one adsorbed Ti atom on a (100)-oriented Cu substrate compressed by 1.5% along both in-plane directions by PBEsol (remark: not checked against measurements) → adatom migration barrier for hopping in the most favourable direction 0.529 eV
CH3CH2I on the (111) surface of iridium precovered with 7.8 chlorine atoms per nm², A = 1.03 nm² by RPBE//rev-vdW-DF2 (remark: the same calculation in rev-vdW-DF2 missed its lab check on clean surfaces; the search may have missed a lower arrangement of the layer) → adsorption energy, with more negative values meaning stronger binding 0.86 eV, ΔΔE_ads vs. clean surface (positive = weaker binding) 1.01 eV
amorphous ternary oxide containing gallium and zinc in a mole ratio of 1 to 5, O atom (bonded to 1 Ga and 2 Zn at 1.79 to 1.95 Å), defect-free, melt-quenched sample 7 by r2SCAN with semicore states (remark: such values missed their lab check; a learned potential made the glass; the sign means little, as η is near 1) → C_Q (e²qQ/h) of ¹⁷O -3.76 MHz
(101) face of low cristobalite (SiO2) bearing 4.9 F atoms per nm², etch step (*O)3SiF + H(g) → (*O)2SiHF + *O• (H• breaking the Si-O back bond, from the Si side), in-plane cell area of 1.63 nm² by rev-vdW-DF2//r2SCAN+rVV10 (remark: not checked against measurements) → adsorption energy ΔE_ads of the unreacted species (more negative = more strongly bound) -0.07 eV
interstitial In near the interface of amorphous Al2O3 on amorphous InGa3Zn2O8, 5.7 Å into the amorphous InGa3Zn2O8 from interface 2, bonded to 6 O at charge +3, bonded to 1 In + 3 O at charge +1 by HSE06 (remark: one site in one model; one charge is only metastable; the glass itself may hold the carrier; not converged with the cell's size; this method missed its lab check) → Fermi level above the amorphous Al2O3 VBM at which charge states +3 and +1 have equal formation energy 2.62 eV, conduction band minimum of amorphous Al2O3 minus the (+3/+1) charge transition level 2.81 eV
titanium monoaluminide (P4/mmm, tetragonal), V_Al–Br complex, Br with 8 Ti and 4 Al neighbors, incl. vacancy formation, μ_Br from HBr with H2 released, μ_Al from pure Al by r2SCAN+rVV10 on rescaled r2SCAN geometries (remark: not checked against measurements; run without spin, though r2SCAN would give the crystal moments) → heat of solution without zero-point correction 2.63 eV, solution energy including r2SCAN zero-point energy 2.62 eV
tungsten mononitride (Pm-3m, cubic), Rh interstitial by optB86b-vdW on r2SCAN geometries (remark: not checked against measurements) → heat of solution of Rh from bulk rhodium 2.42 eV
(0001) surface of hexagonal La2O3, initially bare, after adsorbing 3.3 HCl per square nanometre, reaction HCl(g) → HCl(surface, split or whole), cell area 1.20 nm² by HSE06//r2SCAN+rVV10 (remark: not checked against measurements; a rebuilt layer, which a real surface needn't reach) → average reaction energy from zero to this coverage -2.15 eV, interval-averaged reaction energy (coverage from 1.7/nm² to the current coverage) -2.38 eV